optB88-vdW//rev-vdW-DF2 run on O adatom on the Ru(0001) surface with an initial O areal density of 10.1 nm⁻², 1.59 nm² of surface per periodic cell (remark: the same calculation in rev-vdW-DF2 missed its lab check on clean surfaces) finished: reaction energy of formation from gaseous H₂O and gaseous H₂ = 0.13 eV
HSE06 run on Cl occupying the oxygen site in underdense a-InGaZnO₄ (ρ = 4.75 g cm⁻³), fourfold-coordinated O site, originally 1.88 Å from Ga, 2.10 and 2.22 Å from two In, 2.48 Å from Zn, Fermi level at the bottom of the conduction band, ½Cl₂ and ½O₂ as references (remark: a learned potential made the glass; not checked against measurements; one site in one model; may include the glass's own relaxation) finished: charged-state formation energy (q = +1) = 1.92 eV
optB88-vdW//rev-vdW-DF2 run on I-precovered Rh(111) (4.0 I per nm²) with adsorbed CHC, 1.01 nm² of surface per periodic cell (remark: the same calculation in rev-vdW-DF2 missed its lab check on clean surfaces) finished: reaction energy of formation from gaseous CH₄ and gaseous H₂ = 3.19 eV, weakening of adsorption relative to the clean surface (positive if weaker) = 0.62 eV
rev-vdW-DF2 run on SiH₂OC(CH₃)(CHC(CH₃)(O)) on the (321) surface of molybdenum (remark: this method missed its lab check) finished: formation energy (gas-phase reference states: CH₄, H₂O, SiH₄, H₂) = 0.32 eV